First-principles data

Within PBE, tetragonal BaTiO3 [P4mm] (-1.2% biaxial strain in the (110) plane) is found to have a theoretical smallest direct gap of 2.286 eV. Measurements on unstrained BaTiO3 (tetragonal, P4mm) find a smallest direct gap of 3.05 eV (single crystal, 298 K, from k^2 extrapolation, optical absorption edge).

rhombohedral CPtSiSn [R3m] (P = 8 GPa) was studied in LDA (remark: doubtful: the gap is so narrow that the bands may be crossed or inverted), where its theoretical smallest direct gap equals 0.025 eV.